DFT results

r²SCAN+U run on orthorhombic WCrO4 [Cmmm] finished: min(E_non-FM) − EFM = 3 meV per magnetic atom
PBEsol+DMFT at 600 K with a fixed double counting run on CaMn4Al6Si2 [Immm], double counting: fixed, bands: pbesol, kelvin: 600 finished: magnetic-ion contribution to the states at the poorer edge of the DMFT gap (0 if there is no gap or a wide band sets it) = 0.00 %
r2SCAN run on orthorhombic Al5AuSi4 [Cmcm] finished: mass density = 3.95 g/cm^3, ΔE vs. competing phases = 176 meV atom⁻¹, crystal binding energy relative to isolated atoms = 3.97 eV/atom, D(EF) = 0.32 per eV per atom
r²SCANh run on monoclinic Hf2MgLuO5N [P21] finished: calculated energy gap = 5.1 eV
r2SCAN run on triclinic Ir2BaO5 [P-1] finished: mean atomic volume = 15 Å^3/atom
r2SCAN run on monoclinic Nb6C5 [C2/m], no spin finished: mass density = 7.63 g/cm^3, crystal binding energy relative to isolated atoms = 7.67 eV/atom, D(EF) = 0.359 per eV per atom
r²SCAN+U run on trigonal Ti3CuLa5O15 [P3c1] finished: shear modulus G = 80 GPa, Young's modulus = 205 GPa
r²SCAN+rVV10 run on tetragonal Ba4Sb2S [I-42d] finished: magnetic moment = 0.0 μ_B/atom